amorphous Si0.5N0.5:H (8 at.% H, density 2.984 g/cm³) by r2SCAN with HSE06's shift (remark: a learned potential made the glass; this method failed a lab check: refractive index) => real part of the refractive index at 633 nm 2.439
amorphous Si-La-O (cation ratio Si:La = 71:29) by r2SCAN with HSE06's shift (remark: a learned potential made the glass) => real part of the refractive index at 633 nm 1.666